Calculated properties

According to transition-state theory on HSE06-D3(BJ)//r²SCAN+rVV10, bis(cyclopentadienyl)cobalt adsorbed on a full inhibitor layer of (dimethylamino)trimethylsilane (bound by SiMe3(NMe2) + H* → SiC3H9* + C2H7N; 2.8 per nm²), less one molecule per cell, on a-SiO₂ slab with 4.1 surface OH per nm² (surface cell area 1.45 nm², p = 10 Pa) (remark: not checked against measurements; one patch of a glass that a learned potential made; the slab has a lower form; with estimated vibrations) has a log10 of the equilibrium site occupancy (fraction of sites) by the intact molecule at 250 °C, neglecting reactions of -5.6.
At the transition-state theory on r²SCAN+rVV10 level, trimethylaluminium adsorbed on a full inhibitor layer of acetic acid (bound by AcOH → C2H3O2* + ½ H2; 7.4 per nm²) on bare W(110) (1.48 nm² cell, gas at 10 Pa) (remark: not checked against measurements; with estimated vibrations) shows a log10 of the equilibrium site occupancy (fraction of sites) by the intact molecule at 250 °C, neglecting reactions of -2.3.
According to transition-state theory on HSE06-D3(BJ)//r²SCAN+rVV10, (1,3-cyclohexadiene)(p-cymene)ruthenium adsorbed on a full inhibitor layer of acetylacetone (enol) (bound by Hacac + NH2* → C5H7O2* + NH3; 3.4 per nm²), less one molecule per cell, on amorphous Si₃N₄ with 4.3 NH₂ and 4.3 NH per 100 Å² of surface (surface cell area 1.16 nm², p = 10 Pa) (remark: not checked against measurements; crowded by its periodic images; one patch of a glass that a learned potential made; the slab has a lower form; with estimated vibrations) has a log10 of the equilibrium site occupancy (fraction of sites) by the intact molecule at 250 °C, neglecting reactions of -8.0.
According to transition-state theory on rev-vdW-DF2//r²SCAN+rVV10, HfCl4 adsorbed on a full inhibitor layer of isopropanol (bound by iPrOH → C3H7O* + ½ H2; 3.8 per nm²), less one molecule per cell, on pristine Ru(0001) (surface cell area 1.57 nm², p = 10 Pa) (remark: not checked against measurements; the inhibitors move aside, over an unknown barrier; with estimated vibrations) has a log10 of the equilibrium site occupancy (fraction of sites) by the intact molecule at 250 °C, neglecting reactions of 0.0.
At the transition-state theory on ωB97M-V//r²SCAN+rVV10 level, tricarbonyl(cycloheptatriene)molybdenum adsorbed on a-Al₂O₃ slab with 7.2 surface OH per nm² (surface cell area 1.11 nm², p = 10 Pa) (remark: not checked against measurements; one patch of a glass that a learned potential made; the slab has a lower form) shows a log10 of the equilibrium site occupancy (fraction of sites) by the intact molecule at 250 °C, neglecting reactions of -4.6.